Calculated properties

Q: What does HSE06 on r²SCAN+rVV10 geometries give for ilmenite NdLuO3 (no external stress) (remark: not checked against measurements; the ilmenite-type cell's phonons weren't tested)?
A: The energy relative to the perovskite phase is 199.2 meV per formula unit.

Task: estimate the HSE06 on r²SCAN+rVV10 geometries result for 4H hexagonal LaYO3 (stress-free) (remark: not checked against measurements; the 4H hexagonal cell is probably only metastable; the 4H hexagonal cell is partly reconstructed; the 4H hexagonal cell's phonons weren't tested).
Answer: energy relative to the perovskite phase 396.0 meV per formula unit

Q: What does LDA give for ilmenite-type CaZrO3 (stress-free) (remark: not checked against measurements; the ilmenite-type cell's phonons weren't tested)?
A: The energy relative to the perovskite phase is 100.9 meV per formula unit.